- Al segregated at the fcc Rh Σ5 (210)[001] symmetric tilt GB, solute in place of Rh, solute density per area 6.19 nm⁻²: r2SCAN shortest Al–Rh interatomic distance 2.34 Å, Bader charge of the Al solute 2.08 e, additional expansion perpendicular to the boundary plane vs. the clean boundary -0.13 Å